Computed values

Task: estimate the AFQMC on cohesion (against r2SCAN) result for SrZrO3 (space group #74).
Answer: change in cohesive energy on going from DFT to auxiliary-field QMC 0.05 eV per atom

Task: estimate the AFQMC on cohesion (against r2SCAN) result for Ge2TeO6 (space group #162).
Answer: change in cohesive energy on going from DFT to auxiliary-field QMC -0.01 eV per atom

Task: estimate the AFQMC on cohesion (against r2SCAN+rVV10) result for TlAgMoS4 (space group #82).
Answer: change in cohesive energy on going from DFT to auxiliary-field QMC -0.05 eV per atom

Q: What does AFQMC on cohesion (against r2SCAN) give for wurtzite-derived Zn2PN3?
A: The change in cohesive energy on going from DFT to auxiliary-field QMC is 0.02 eV per atom.

Task: estimate the AFQMC on cohesion (against r2SCAN+rVV10) result for KAlSiSe4 (space group #23).
Answer: change in cohesive energy on going from DFT to auxiliary-field QMC -0.06 eV per atom

Q: What does AFQMC on cohesion (against r2SCAN) give for GaAlP2 (space group #115)?
A: The change in cohesive energy on going from DFT to auxiliary-field QMC is 0.10 eV per atom.

Task: estimate the AFQMC on cohesion (against r2SCAN) result for chalcopyrite CuAlS2.
Answer: change in cohesive energy on going from DFT to auxiliary-field QMC 0.02 eV per atom

Q: What does AFQMC on cohesion (against r2SCAN) give for AlSi3C3N (space group #156)?
A: The change in cohesive energy on going from DFT to auxiliary-field QMC is 0.02 eV per atom.

Task: estimate the AFQMC on cohesion (against r2SCAN+rVV10) result for Zn2P2S6 (space group C2/m).
Answer: change in cohesive energy on going from DFT to auxiliary-field QMC -0.09 eV per atom

Q: What does AFQMC on cohesion (against r2SCAN+rVV10) give for Cu2GaBS4 (space group #121)?
A: The change in cohesive energy on going from DFT to auxiliary-field QMC is -0.16 eV per atom.

Task: estimate the AFQMC on cohesion (against r2SCAN) result for chalcopyrite BeCN2.
Answer: change in cohesive energy on going from DFT to auxiliary-field QMC -0.03 eV per atom

Task: estimate the AFQMC on cohesion (against r2SCAN) result for MgScZrN3 (space group R3m).
Answer: change in cohesive energy on going from DFT to auxiliary-field QMC 0.04 eV per atom

Q: What does AFQMC on cohesion (against r2SCAN) give for BaPbZr2O6 (space group #44)?
A: The change in cohesive energy on going from DFT to auxiliary-field QMC is 0.11 eV per atom.